Computed values

Ga2PAs in P3m1, trigonal, (11-20) surface, 7.8-Å-thick slab by HSE06@PBE => computed smallest direct gap 2.447 eV [experimental value: GaP0.5As0.5 (alloy, F-43m): smallest direct gap 2.04 eV (polycrystal, 1e+17 carriers per cm³, 300 K, electroreflectance)]
GeSiO4 in I4_1md, tetragonal, (110) surface, 8.6-Å-thick slab by SCAN (remark: doubtful: it includes the strain energy of another functional's geometry) => surface energy 1.27 J/m²